First-principles data

1. rhombohedral AlMo₃O₆ (R3̄): PET-MAD, harmonic, on a structure that the potential relaxed and DFT didn't wavenumber of the lowest-lying q = 0 optical phonon computed with an ML potential (negative for an unstable mode) 135 cm⁻¹, highest Γ-point phonon frequency without LO-TO splitting (machine-learning potential) 794 cm⁻¹, lowest cell-doubling zone-boundary phonon frequency (MLIP, imaginary modes shown as negative) 72 cm⁻¹, largest imaginary phonon frequency from a machine-learning potential (given as negative, 0 if none) 0 cm⁻¹, highest phonon wavenumber calculated with a machine-learning force field 794 cm⁻¹, first moment of the normalised phonon DOS from a machine-learned potential 395 cm⁻¹
2. orthorhombic NaTaWN₄ (Pnma): r²SCAN E_form -0.75 eV atom⁻¹
3. tetragonal LiInPo₂ (I4̄2d): r2SCAN+rVV10 bulk modulus B 25 GPa
4. triclinic HgSc₂SiO₆ (P1̄): r2SCAN+rVV10 E_form -2.97 eV atom⁻¹
5. hexagonal MnO (manganous oxide) (P6₃/mmc): r2SCAN+U modulus of rigidity (G) 47 GPa, Young modulus 129 GPa [observed: MnO (cubic, Fm-3m): shear modulus 66 GPa (polycrystal, 293 K, isotropic average from single-crystal data), Young's modulus 173 GPa (polycrystal, 293 K)]
6. triclinic BiSnGeO₅ (P1): r2SCAN+rVV10 E_form -1.68 eV atom⁻¹
7. RbMn2AsTe (I4mm): derived from the RPA on the spins' coupling (on r2SCAN+U's orbitals) EFM − E_AFM for the lowest antiparallel configuration (RPA) 287 meV per magnetic atom
8. orthorhombic InGaN₂ (Pna2₁), light: sun, lifetime: 1, gap: HSE06, bands: semilocal: AMSET (on r2SCAN's bands) electron mobility (μe) of the cell's absorber 2453.7 cm²/(V s), μh in the photovoltaic cell 45.6 cm²/(V s)
9. triclinic Cu₂CoScO₅ (P1̄): r2SCAN+U atomic volume 11.0 Å^3/atom
10. In33As28S7 (R3): r2SCAN+rVV10 calculated density 5.31 g/cm³, energy above the lowest-energy combination of other phases 30 meV per atom, cohesive energy Ec 3.26 eV atom⁻¹, DOS(EF) 0.07 per eV per atom
11. HfNiSi (Pnma), (112) surface, no spin: r²SCAN γ_surf 2.31 J/m^2
12. (211)-oriented orthorhombic K₂PrCl₅ surface (Pnma): r2SCAN+rVV10 γ_surf 0.36 J/m^2
13. triclinic MnVSe₃F (P1): r2SCAN+rVV10 (remark: the magnetic order is undecided) max. atomic moment 3.98 Bohr magnetons, magnetic polarization J 0.42 T, magnitude of the spin polarization at the Fermi level 78 %
14. tetragonal perovskite bismuth cobaltate: r2SCAN+U max. atomic moment 2.72 Bohr magnetons, magnetic polarization J 0.00 T, FM stabilisation energy against the most favourable competing order -142 meV per magnetic atom [observed: ordered moment 3.24 μB (tetragonal, for Co)]
15. rhombohedral Cr₃NiGe₄ (R3): r²SCAN calculated density 7.52 g/cm³, energy above the lowest-energy combination of other phases 115 meV per atom, cohesive energy Ec 3.80 eV atom⁻¹, DOS(EF) 0.37 per eV per atom
16. orthorhombic Y₂Fe₄AlSi₃ (Amm2): r²SCAN magnetic moment 0.97 μB/atom
17. trigonal MoAgAsS (P3m1): r2SCAN+rVV10 calculated density 6.94 g/cm³, energy above the lowest-energy combination of other phases 79 meV per atom, cohesive energy Ec 4.23 eV atom⁻¹
18. orthorhombic MgGa₂TiO₆ (Pna2₁): r2SCAN+rVV10 calculated density 4.92 g/cm³, energy above the lowest-energy combination of other phases 11 meV per atom, cohesive energy Ec 5.71 eV atom⁻¹
19. rhombohedral Ca₂Mg₃CdNiS₇ (R3m): r²SCAN FM stabilisation energy against the most favourable competing order -7.9 meV per magnetic atom
20. MnCo2B2 (Cmmm): r²SCAN bulk modulus B 207 GPa
21. trigonal Zr₃Cd₂B₄ (P3̄m1): r²SCAN E_form -0.74 eV atom⁻¹
22. triclinic Sr₅CoP₄ (P1): r²SCAN calculated density 3.53 g/cm³, energy above the lowest-energy combination of other phases 56 meV per atom, cohesive energy Ec 3.82 eV atom⁻¹, DOS(EF) 0.12 per eV per atom
23. rhombohedral CuInTc₂O₆ (R3): r2SCAN+U theoretical band-gap energy 1.06 eV
24. orthorhombic ScRhSn₂ (Pbam), NSP calculation: r²SCAN atomic volume 20.1 Å^3/atom
25. monoclinic Pd₂AuGaO₅ (P2₁/m): r2SCAN+rVV10 atomic volume 12.5 Å^3/atom
26. monoclinic Bi₂Fe₂O₅ (Cc): r2SCAN+U+rVV10 max. atomic moment 3.40 Bohr magnetons, magnetic polarization J 0.00 T, FM stabilisation energy against the most favourable competing order -43 meV per magnetic atom
27. rhombohedral Co₇Pt₆ (R3̄m): r2SCAN+DMFT at 600 K with a fixed double counting magnetic-ion PDOS normalized to the total DOS at the poorer DMFT gap edge (0 when the gap is absent or determined by a wide band) 0.00 %
28. monoclinic Ag₄P₃ (C2/m), NSP calculation: r2SCAN+rVV10 E_form 0.01 eV atom⁻¹
29. monoclinic Tb₃ScFe₈Si₄C₄ (C2/c): r²SCAN calculated density 6.96 g/cm³, DOS(EF) 0.333 per eV per atom
30. orthorhombic ScSbS₃ (Pnma): r2SCAN+rVV10 calculated density 3.98 g/cm³, energy above the lowest-energy combination of other phases 39 meV per atom, cohesive energy Ec 4.48 eV atom⁻¹
31. tetragonal MoBe₁₂ (I4/mmm): r²SCAN atomic volume 8.4 Å^3/atom
32. triclinic NiV₂O₅ (P1̄): r2SCAN+U calculated density 4.54 g/cm³, energy above the lowest-energy combination of other phases 24 meV per atom